First-principles data

SiCl adsorbed on Cu(111) by rev-vdW-DF2 -> minimum bond length from adsorbed-species silicon to surface copper 2.26 Å, adsorbate Si–Cl bond length 2.06 Å